Computed values

DFT-r2SCAN run on Lu₂O₂Se [P3̄m1, No. 164] finished: nearest-neighbour Lu–O distance = 2.23 Å, nearest-neighbour Lu–Se distance = 2.91 Å